First-principles data

[MS1] orthorhombic Hf₃Zr₂MnGaSb₂ (space group Amm2, No. 38), NM calculation (remark: doubtful: it includes the strain energy of another functional's geometry): E − EFM (FM-initialized reference) = 1444 meV per Mn atom
[r2SCAN+rVV10] rhombohedral MnGeTe₃ (space group R-3, No. 148), ferromagnetic (0001) planes stacked antiferromagnetically (remark: doubtful: it includes the strain energy of another functional's geometry): E − EFM (FM-initialized reference) = 110.3 meV per Mn atom
[WC] trigonal KMnBiCl₆ (space group P312, No. 149), NM calculation (remark: doubtful: it includes the strain energy of another functional's geometry): E − EFM (FM-initialized reference) = 2182 meV per Mn atom
[TM] rhombohedral Na₂MnTeO₆ (space group R3, No. 146), ferromagnetic (10-11) planes stacked antiferromagnetically (remark: doubtful: it includes the strain energy of another functional's geometry): E − EFM (FM-initialized reference) = -0.36 meV per Mn atom
[BEEF-vdW] monoclinic MgMn₂Hg₂Te₅ (space group Cm, No. 8), NM calculation (remark: doubtful: it includes the strain energy of another functional's geometry): E − EFM (FM-initialized reference) = 1938 meV per Mn atom
[vdW-DF-cx] monoclinic MnPtSi₂ (space group P2₁, No. 4), NM calculation (remark: doubtful: it includes the strain energy of another functional's geometry): E − EFM (FM-initialized reference) = 69.58 meV per Mn atom
[PBEsol] tetragonal Hf₄ZrMn₅ (space group P4/mmm, No. 123), ferromagnetic (110) planes stacked antiferromagnetically (remark: doubtful: the reference from which the result counts may be unsound): E − EFM (FM-initialized reference) = 2.42 meV per Mn atom
[BEEF-vdW] tetragonal Mn₃Pd₅ (space group P4/mmm, No. 123), ferromagnetic (110) planes stacked antiferromagnetically (remark: doubtful: it includes the strain energy of another functional's geometry): E − EFM (FM-initialized reference) = -185.6 meV per Mn atom
[r2SCAN-L] Ni2In-type Mn₂Sn, ferromagnetic (11-20) planes stacked antiferromagnetically (remark: doubtful: it includes the strain energy of another functional's geometry): E − EFM (FM-initialized reference) = 73.37 meV per Mn atom
[r²SCAN] tetragonal Hf₂MnPt₉ (space group P4/mmm, No. 123), NM calculation (remark: doubtful: it includes the strain energy of another functional's geometry): E − EFM (FM-initialized reference) = 3324 meV per Mn atom
[r²SCAN] monoclinic Mn₃Pd₇ (space group C2/m, No. 12), NM calculation (remark: doubtful: it includes the strain energy of another functional's geometry): E − EFM (FM-initialized reference) = 2501 meV per Mn atom
[MS-PBEl] tetragonal Mn₂Pd₃Al (space group P4mm, No. 99), ferromagnetic (001) planes stacked antiferromagnetically (remark: doubtful: it includes the strain energy of another functional's geometry): E − EFM (FM-initialized reference) = -10.88 meV per Mn atom
[AM05] tetragonal La₂Mn₃ZnSi₄ (space group P-4m2, No. 115), NM calculation (remark: doubtful: it includes the strain energy of another functional's geometry): E − EFM (FM-initialized reference) = 235.4 meV per Mn atom
[r²SCAN] trigonal Ba₂MnZnO₂SeS (space group P3m1, No. 156), NM calculation: E − EFM (FM-initialized reference) = 3058 meV per Mn atom
[r²SCAN] tetragonal ZrNbMn₂ (space group I4₁/amd, No. 141), ferromagnetic (001) planes stacked antiferromagnetically (remark: doubtful: it includes the strain energy of another functional's geometry): E − EFM (FM-initialized reference) = 9.86 meV per Mn atom
[HSE06] trigonal InMnGaCl₆ (space group P312, No. 149), ferromagnetic (0001) planes stacked antiferromagnetically (remark: doubtful: it includes the strain energy of another functional's geometry): E − EFM (FM-initialized reference) = -0.40 meV per Mn atom
[PBEsol] MnZnS2 (space group P3m1), no spin: E − EFM (FM-initialized reference) = 757.9 meV per Mn atom
[r2SCAN+rVV10] MnB2GeO6 (space group R-3), no spin: E − EFM (FM-initialized reference) = 3105 meV per Mn atom
[PBEsol] Li5MnPt6 (space group Immm), spins alternating (001) planes (remark: doubtful): E − EFM (FM-initialized reference) = 29.60 meV per Mn atom
[vdW-DF2] monoclinic Mg₂MnIBr₅ (space group Cm, No. 8), ferromagnetic (110) planes stacked antiferromagnetically (remark: doubtful: it includes the strain energy of another functional's geometry): E − EFM (FM-initialized reference) = -4.54 meV per Mn atom
[WC] monoclinic Ca₃Mn₂N₄ (space group C2/m, No. 12), NM calculation (remark: doubtful: it includes the strain energy of another functional's geometry): E − EFM (FM-initialized reference) = 8.46 meV per Mn atom
[vdW-DF-cx] rhombohedral MnBr₃ (manganese tribromide) (space group R-3, No. 148), ferromagnetic (0001) planes stacked antiferromagnetically (remark: doubtful: it includes the strain energy of another functional's geometry): E − EFM (FM-initialized reference) = 29.72 meV per Mn atom
[r²SCAN] tetragonal Pd₈Mn (space group I4/mmm, No. 139), ferromagnetic (101) planes stacked antiferromagnetically (remark: doubtful: it includes the strain energy of another functional's geometry): E − EFM (FM-initialized reference) = 37.38 meV per Mn atom
[r2SCAN+SOC] SrMnO3 (space group R-3c), spins alternating (0001) planes (remark: doubtful: it includes the strain energy of another functional's geometry): E − EFM (FM-initialized reference) = -87.38 meV per Mn atom
[HSE06] orthorhombic Mn₂AlGaGe₂ (space group Imma, No. 74), NM calculation (remark: doubtful: it includes the strain energy of another functional's geometry): E − EFM (FM-initialized reference) = 1174 meV per Mn atom
[PBEsol] Rb2MgMnF6 (space group Fm-3m), no spin: E − EFM (FM-initialized reference) = 2870 meV per Mn atom
[WC] monoclinic MnBi₂S₄ (space group C2/m, No. 12), ferromagnetic (001) planes stacked antiferromagnetically (remark: doubtful: it includes the strain energy of another functional's geometry): E − EFM (FM-initialized reference) = -7.76 meV per Mn atom
[MS-B86bl] LaMnAl6 (space group P4/mmm), spins alternating (110) planes (remark: doubtful: it includes the strain energy of another functional's geometry): E − EFM (FM-initialized reference) = 129.0 meV per Mn atom
[r2SCAN+rVV10] monoclinic Mg₂MnCl₆ (space group C2/m, No. 12), NM calculation: E − EFM (FM-initialized reference) = 3251 meV per Mn atom
[PBEsol+SOC] monoclinic Mg₂MnWO₆ (space group P2₁/c, No. 14), NM calculation (remark: doubtful: it includes the strain energy of another functional's geometry): E − EFM (FM-initialized reference) = 265.5 meV per Mn atom
[HISS] Y3MnAl3SiGe (space group P-6), spins alternating (10-11) planes (remark: doubtful: it includes the strain energy of another functional's geometry): E − EFM (FM-initialized reference) = -283.2 meV per Mn atom
[RPA@PBEsol] tetragonal MnGe₂ (space group P4/mmm, No. 123), NM calculation (remark: doubtful: it includes the strain energy of another functional's geometry): E − EFM (FM-initialized reference) = 14.02 meV per Mn atom